Simulation summary

When B_Al in Al₇GaN₈ (Cm) (ordered alloy, Wyckoff position 4b, coordinated by 4 N at an average distance of 1.89 Å) is calculated with DD-RSH-CAM, the zero-phonon line (ZPL) for electron capture at q = +1 is 4.67 eV, the relaxation energy for electron capture in charge state +1 is 1.30 eV, the avg. phonon energy (e⁻ capture at q = +1) is 63 meV, the Huang–Rhys factor (lower bound) for electron capture in the +1 charge state is 20.6, the classical activation energy for non-radiative electron capture by a centre of charge +1 is 2.19 eV and the luminescence peak if a centre of charge +1 captures an electron radiatively is 3.37 eV.

When Rh on Ce's site in ceria (CeO2) (Fm-3m) is calculated with DD-RSH-CAM, the E_ZPL (hole capture, initial charge -2) is 2.61 eV, the E_rel (h⁺ capture at q = -2) is 0.76 eV, the mean phonon energy Eph for capture of a hole by the -2 charge state is 65 meV, the Huang–Rhys factor (lower bound) for hole capture in the -2 charge state is 11.7, the classical energy barrier for hole capture by multiphonon emission at charge -2 is 1.13 eV and the vertical emission energy for radiative hole capture by the -2 state is 1.85 eV.

We ran HSE06 hybrid DFT on F_S in 2H-MoS₂ (remark: this method missed its lab check on levels) and found that its zero-phonon line (ZPL) for electron capture at q = +1 is 0.85 eV, its classical activation energy for non-radiative electron capture by a centre of charge +1 is 0.18 eV and its luminescence peak if a centre of charge +1 captures an electron radiatively is 0.51 eV.

When interstitial Pd in HfZrO4 (P21) (an ordered alloy) is calculated with r²SCAN with HSE06 band edges (remark: a lower state may be missing), the zero-phonon line (ZPL) for electron capture at q = +1 is 2.93 eV, the relaxation energy for electron capture in charge state +1 is 1.33 eV, the avg. phonon energy (e⁻ capture at q = +1) is 52 meV, the classical activation energy for non-radiative electron capture by a centre of charge +1 is 0.48 eV and the full width at half maximum of the emission band at room temperature for electron capture at charge +1 is 0.71 eV.

When Pt on Zn's site in Zn4SeS3 (P-43m) (an ordered alloy) is calculated with r²SCAN with HSE06 band edges, the E_ZPL (hole capture, initial charge -1) is 1.78 eV, the E_rel (h⁺ capture at q = -1) is 0.51 eV, the mean phonon energy Eph for capture of a hole by the -1 charge state is 18 meV, the Huang–Rhys factor (lower bound) for hole capture in the -1 charge state is 28.3, the classical energy barrier for hole capture by multiphonon emission at charge -1 is 0.81 eV and the spectral width of the emission at room temperature (h⁺ capture, initial q = -1) is 0.39 eV.

When interstitial Pt in rhombohedral BaTiO3 (R3m) is calculated with r²SCAN with HSE06 band edges (remark: a lower state may be missing), the zero-phonon line (ZPL) for electron capture at q = +3 is 2.93 eV, the relaxation energy for electron capture in charge state +3 is 0.76 eV, the avg. phonon energy (e⁻ capture at q = +3) is 70 meV, the Huang–Rhys factor (lower bound) for electron capture in the +3 charge state is 10.7, the classical activation energy for non-radiative electron capture by a centre of charge +3 is 1.56 eV and the full width at half maximum of the emission band at room temperature for electron capture at charge +3 is 0.58 eV.

When In_Bi in Aurivillius-phase Ta₂Bi₂SrO₉ (Cmc2₁) is calculated with r²SCAN with HSE06 band edges (remark: a lower state may be missing), the E_ZPL (hole capture, initial charge -2) is 3.24 eV, the E_rel (h⁺ capture at q = -2) is 1.31 eV, the mean phonon energy Eph for capture of a hole by the -2 charge state is 41 meV, the Huang–Rhys factor (lower bound) for hole capture in the -2 charge state is 31.8, the classical energy barrier for hole capture by multiphonon emission at charge -2 is 0.72 eV and the spectral width of the emission at room temperature (h⁺ capture, initial q = -2) is 0.67 eV.

We ran HSE06 hybrid DFT on Ag on B's site in cubic BAs (F-43m) and found that its zero-phonon line (ZPL) for electron capture at q = 0 is 1.00 eV, its relaxation energy for electron capture in charge state 0 is 0.13 eV, its avg. phonon energy (e⁻ capture at q = 0) is 64 meV, its Huang–Rhys factor (lower bound) for electron capture in the 0 charge state is 2.0, its classical activation energy for non-radiative electron capture by a centre of charge 0 is 1.44 eV and its luminescence peak if a centre of charge 0 captures an electron radiatively is 0.87 eV.

When Na_Al in Al₃InP₄ (P4̄3m) (atomically ordered alloy) is calculated with DD-RSH-CAM, the zero-phonon line (ZPL) for electron capture at q = -1 is 1.42 eV, the relaxation energy for electron capture in charge state -1 is 0.31 eV, the avg. phonon energy (e⁻ capture at q = -1) is 33 meV, the Huang–Rhys factor (lower bound) for electron capture in the -1 charge state is 9.3, the classical activation energy for non-radiative electron capture by a centre of charge -1 is 0.99 eV and the luminescence peak if a centre of charge -1 captures an electron radiatively is 1.11 eV.

We ran DD-RSH-CAM on Ta_Zn in ZnMgSe₂ (P4̄m2) (atomically ordered alloy) and found that its zero-phonon line (ZPL) for electron capture at q = +2 is 2.29 eV, its relaxation energy for electron capture in charge state +2 is 0.43 eV, its avg. phonon energy (e⁻ capture at q = +2) is 31 meV, its Huang–Rhys factor (lower bound) for electron capture in the +2 charge state is 14.1, its classical activation energy for non-radiative electron capture by a centre of charge +2 is 1.99 eV and its luminescence peak if a centre of charge +2 captures an electron radiatively is 1.86 eV.

When Bi on Mg's site in MgZn3Se4 (P-43m) (an ordered alloy) is calculated with r²SCAN with HSE06 band edges + a polaron self-interaction correction, the E_ZPL (hole capture, initial charge 0) is 2.08 eV, the E_rel (h⁺ capture at q = 0) is 0.75 eV, the mean phonon energy Eph for capture of a hole by the 0 charge state is 13 meV, the Huang–Rhys factor (lower bound) for hole capture in the 0 charge state is 57.8, the classical energy barrier for hole capture by multiphonon emission at charge 0 is 0.58 eV and the spectral width of the emission at room temperature (h⁺ capture, initial q = 0) is 0.47 eV.

When Agᵢ in cubic diamond (C) is calculated with HSE06 hybrid DFT (remark: a lower state may be missing; not converged with the cell's size; this method missed its lab check on levels), the E_ZPL (hole capture, initial charge -1) is 2.85 eV, the E_rel (h⁺ capture at q = -1) is 0.19 eV, the mean phonon energy Eph for capture of a hole by the -1 charge state is 76 meV, the Huang–Rhys factor (lower bound) for hole capture in the -1 charge state is 2.5, the classical energy barrier for hole capture by multiphonon emission at charge -1 is 9.39 eV and the vertical emission energy for radiative hole capture by the -1 state is 2.66 eV.